a-InGaZnO (In:Ga:Zn = 5:1:6), Zn atom (bonded to 4 O; 3.53 Å from the defect) at an O vacancy holding one H (charge -1; as H on metal; the missing O was bonded to 1 In, 1 Ga and 1 Zn; nearest metals Ga at 1.8 Å, Zn at 2.1 Å, In at 2.7 Å, In at 3.0 Å and Zn at 3.0 Å) by r²SCAN (remark: such values missed their lab check; a learned potential made the glass; it may ionize in a larger cell; metals trap two of the electrons, and in HSE06 such forms are almost never as stable as charge +1; includes a lasting rearrangement of the glass) -> C_Q(⁶⁷Zn) 14.6 MHz, electric-field-gradient (EFG) asymmetry η 0.42
amorphous In-Zn-O with In:Zn = 1:2, Zn atom (bonded to 5 O; 2.94 Å from the defect) at an O vacancy holding two H (charge 0; as two H on metals; the missing O was bonded to 2 In and 2 Zn; nearest metals Zn at 1.9 Å, In at 2.1 Å, In at 2.2 Å, Zn at 3.0 Å and Zn at 3.3 Å) by r²SCAN (remark: such values missed their lab check; a learned potential made the glass) -> C_Q(⁶⁷Zn) -17.3 MHz, electric-field-gradient (EFG) asymmetry η 0.40